calcium nickel arsenide (Ca2Ni3As) (R-3m, No. 166) was studied in PET-OMat-S (machine-learned potential), where its E_form equals -0.39 eV/atom.
Ag2In4BiSbS4 (C222) was studied in GGA-PBEsol (remark: without LO-TO splitting), where its highest Γ-point phonon frequency equals 264 cm-1.
Ba1 O6 Sr1 Ta1 Zr1 (P4/nmm, No. 129) was studied in rev-vdW-DF2, where its D(E) averaged from about 0.4 eV below to about 0.4 eV above EF equals 0.196 states/eV per atom.
La2SiO5 (C2/c) (+3% biaxial strain in the (001) plane, other dimensions held) was studied in HSE12s, where its calculated band gap equals 5.71 eV. In the lab, La2SiO5 (P21/c) shows an optical gap of 4.94 eV (undoped, indirect Tauc plot, diffuse reflectance).
Cl1 I2 Li3 (Imm2, No. 44) was studied in PET-MAD-S 1.6 (machine-learned potential), where its Hill-averaged shear modulus GH equals 5.86 GPa, its E_Hill equals 15.93 GPa, its Voigt-Reuss-Hill Poisson ratio ν_VRH equals 0.359, its longitudinal sound speed in the polycrystalline material equals 2.951 km/s, its polycrystalline shear wave velocity equals 1.384 km/s and its elastic Debye temperature θD equals 152.7 K.
Within PET-OMat-S+D3(BJ) (machine-learned potential), LaZnGeI (R-3m) is found to have an atomic volume of 28.5 Å3/atom.
Within DFT-LDA, Cl2 Cs2 F4 Hf1 (C2/m, No. 12) (remark: doubtful: it relaxed to a cell whose proportions differ from the given one's by over 8%; without LO-TO splitting) is found to have a highest Γ-point phonon frequency of 574 cm-1.
ordered NbSn1.5Ge0.5 (Fdd2, No. 43) (+2.4% axial strain in the [001] direction) was studied in r2SCAN+D3(BJ), where its D(E) averaged from about 0.4 eV below to about 0.4 eV above EF equals 0.493 states/eV per atom.
Within DSH, O5 P1 V1 (C2/c, No. 15) is found to have a calculated smallest direct gap of 2.805 eV.
Within MGGAC, CsLuZnF6 (P312) is found to have an effective mass of electrons of 0.59 m0.
Within HSE, Au5Pd intermetallic (P4/mmm, No. 123) is found to have an atomic volume of 17.1 Å3/atom.
S4 Te2 Ti2 V1 (P3m1, No. 156) (constrained to the W2VS4Te2 lattice) was studied in r2SCAN+D3(BJ), where its mean NN distance equals 2.496 Å and its ⟨dNN⟩ (Ti site, 6-fold coordination) equals 2.412 Å.